{"formula": "triclinic Y2TaTe5", "sg": "P-1", "xc": "r²SCAN+rVV10", "cell volume per atom [Å3/atom]": 32.3}
{"formula": "orthorhombic NaLaMn2O6", "sg": "Pmma", "xc": "r²SCAN+U", "cell volume per atom [Å3/atom]": 10.7}
{"formula": "monoclinic Ta2MoO7", "sg": "Cm", "xc": "r²SCAN+U+rVV10", "cell volume per atom [Å3/atom]": 13.7}
{"formula": "orthorhombic Mg2MnWN4", "sg": "Pmma", "xc": "DFT-r2SCAN", "cell volume per atom [Å3/atom]": 9.7}
{"formula": "monoclinic ScMn3P3", "sg": "P21/m", "xc": "r²SCAN+rVV10", "cell volume per atom [Å3/atom]": 14.7}
{"formula": "MgBeO2", "sg": "Pna21", "xc": "DFT-r2SCAN", "cell volume per atom [Å3/atom]": 9.0}
{"formula": "orthorhombic NiScAlS4", "sg": "Imma", "xc": "r²SCAN+rVV10", "cell volume per atom [Å3/atom]": 18.6}
{"formula": "rhombohedral Li2Y2Sn2Mo9O24", "sg": "R3m", "xc": "r²SCAN+rVV10", "cell volume per atom [Å3/atom]": 12.5}
{"formula": "hexagonal Nb3N", "sg": "P6322", "xc": "DFT-r2SCAN", "cell volume per atom [Å3/atom]": 15.0}
{"formula": "triclinic Cu2Hg2O5", "sg": "P-1", "xc": "r²SCAN+rVV10", "cell volume per atom [Å3/atom]": 12.0}
{"formula": "monoclinic P2Se3 (diphosphorus triselenide)", "sg": "P21/c", "case": "ISPIN = 1", "xc": "r²SCAN+rVV10", "cell volume per atom [Å3/atom]": 25.3}
{"formula": "CoPd2TlH", "sg": "Pmmm", "xc": "DFT-r2SCAN", "cell volume per atom [Å3/atom]": 13.2}